When monoclinic P21/c ZrO2 with 6.25% cation-site Y doping and 1.56% of O sites vacant for charge compensation (on a (001) polar-phase template at -2% epitaxial strain, in its own energetically favored orientation, one Zr30Y2O63 quasirandom configuration) is calculated with r2SCAN+rVV10, the mean Bader net atomic charge on yttrium is 2.23 e, the mean Bader net atomic charge on zirconium is 2.67 e and the mean Bader net atomic charge on oxygen is -1.34 e.

When monoclinic (P21/c) HfO2 with Y on 6.25% of the cation sites and compensating vacancies on 1.56% of the O sites (clamped to the polar phase's (001) plane at +2% biaxial strain, in its own lowest orientation, one quasi-random Hf30Y2O63 cell) is calculated with r2SCAN+rVV10, the mean Bader net atomic charge on yttrium is 2.23 e, the mean Bader net atomic charge on hafnium is 2.72 e and the mean Bader net atomic charge on oxygen is -1.37 e.

We ran r2SCAN+rVV10 on non-polar orthorhombic (Pbcn) HfO2 with Y on 6.25% of the cation sites and Nb on 6.25% of the cation sites (stress-free, one quasi-random Hf28Y2Nb2O64 cell) and found that its mean Bader net atomic charge on yttrium is 2.26 e, its mean Bader net atomic charge on hafnium is 2.74 e, its mean Bader net atomic charge on niobium is 2.90 e and its mean Bader net atomic charge on oxygen is -1.36 e.